{"compound": "4H-SiC", "space_group": "P63mc", "system": "La on C's site, 4H polytype, hexagonal (h) C site, charge -1, La relaxed off the site, no free-carrier scattering, 1e20 defects/cm³, 300 K, relaxation-time approximation", "method": "r2SCAN + T-matrix and Boltzmann transport", "remark": "this method missed its lab check on dopants that give free carriers; the defect's scattering is probably a little low", "frequency below which phonons contribute 50% of κL [THz]": 2.1, "MFP below which phonons contribute 50% of the lattice thermal conductivity [nm]": 720}
{"compound": "GaInZnO₄", "space_group": "#160", "system": "titanium dopant on a gallium site (TiGa), modeled as ordered, q = +1 defects at 1E20/cm³, 300 K, single-mode relaxation-time approximation, no phonon scattering by electrons or holes", "method": "HSE06 (partly with r2SCAN force constants) + T-matrix and Boltzmann transport", "remark": "the same calculation in r2SCAN missed its lab check on dopants that give free carriers; the defect's scattering is probably a little low; the real, disordered material conducts heat much less well", "frequency below which phonons contribute 50% of κL [THz]": 1.8, "MFP below which phonons contribute 50% of the lattice thermal conductivity [nm]": 180}